Calculated properties

PdO₂F (C222₁, #20) (under biaxial strain of +3% in the (010) plane, other dimensions fixed) was studied in DFT-PBEsol, where its D(E) averaged from about 0.2 eV below to about 0.2 eV above EF equals 0.543 states/eV per atom, its elastic strain energy equals 8.994 meV atom⁻¹ and its mean in-plane stress σ∥ (positive = tensile) equals 3.519 GPa. Within DFT-HSE06, CuPdSn6 (R-3) (on the lattice of CuAuSn6) is found to have a D(E) averaged from about 0.2 eV below to about 0.2 eV above EF of 0.284 states/eV per atom. Within DFT (LDA), WAl₂OF₅ (I4mm, #107) (remark: doubtful: the average over energy may be far from the value at the Fermi level itself, and can even change the other way) is found to have a D(E) averaged from about 0.2 eV below to about 0.2 eV above EF of 0.590 states/eV per atom. Ca₃Zn₃Cd (Imm2, #44) was studied in HISS, where its D(E) averaged from about 0.2 eV below to about 0.2 eV above EF equals 0.552 states/eV per atom. ZnMoCl₆ (R3̄, #148) was studied in DFT-r2SCAN, where its D(E) averaged from about 0.2 eV below to about 0.2 eV above EF equals 0.297 states/eV per atom, its spin polarisation near the Fermi level equals 100 % and its largest on-site spin moment equals 1.716 μB. Within OFR2, NpAsTe (P4/nmm, #129) is found to have a D(E) averaged from about 0.2 eV below to about 0.2 eV above EF of 1.429 states/eV per atom, a spin polarisation near the Fermi level of 86.22 % and a largest on-site spin moment of 3.510 μB. Within DFT-PBEsol, InGa₄P₂Bi₃ (Imm2, #44) is found to have a D(E) averaged from about 0.2 eV below to about 0.2 eV above EF of 0.110 states/eV per atom. Within WC, VO2 (Pnnm) (on the lattice of MnO2) is found to have a D(E) averaged from about 0.2 eV below to about 0.2 eV above EF of 0.494 states/eV per atom, a spin polarisation near the Fermi level of 89.71 % and a largest on-site spin moment of 0.880 μB. Within DFT-PBEsol, HfTaNbN₃ (P3m1, #156) (cell parameters taken from VTaNbN₃) is found to have a D(E) averaged from about 0.2 eV below to about 0.2 eV above EF of 0.350 states/eV per atom. Ag₅Li₃ (P4/mmm, #123) (-0.5% biaxial strain parallel to (110)) was studied in DFT-r2SCAN, where its D(E) averaged from about 0.2 eV below to about 0.2 eV above EF equals 0.328 states/eV per atom, its elastic strain energy equals 0.521 meV atom⁻¹ and its mean in-plane stress σ∥ (positive = tensile) equals -0.458 GPa. TiNiGe (P6̄2m, #189) (under biaxial strain of +1.6% in the (101̄0) plane, other dimensions fixed) was studied in DFT (LDA), where its D(E) averaged from about 0.2 eV below to about 0.2 eV above EF equals 0.728 states/eV per atom. Within HISS, Mg₄Sn₃ (Immm, #71) is found to have a D(E) averaged from about 0.2 eV below to about 0.2 eV above EF of 0.303 states/eV per atom. Ti₂CoRuSi₂ (R3m, #160) was studied in MN15-L, where its D(E) averaged from about 0.2 eV below to about 0.2 eV above EF equals 0.594 states/eV per atom. Within DFT-r2SCAN, La2GaAl2Pb (P-6m2) is found to have a D(E) averaged from about 0.2 eV below to about 0.2 eV above EF of 0.400 states/eV per atom. RhNiZnGa (F4̄3m, #216) (+2.4% biaxial strain parallel to (110)) was studied in DFT-r2SCAN, where its D(E) averaged from about 0.2 eV below to about 0.2 eV above EF equals 0.452 states/eV per atom, its avg. Fermi velocity vF equals 4.876 10⁵ m/s, its elastic strain energy equals 10.91 meV atom⁻¹ and its mean in-plane stress σ∥ (positive = tensile) equals 5.638 GPa. Within DFT-PBEsol, V2Pt3 (Immm) (+3% biaxial strain in the (100) plane) is found to have a D(E) averaged from about 0.2 eV below to about 0.2 eV above EF of 0.838 states/eV per atom, an elastic strain energy of 42.19 meV atom⁻¹ and a mean in-plane stress σ∥ (positive = tensile) of 15.27 GPa.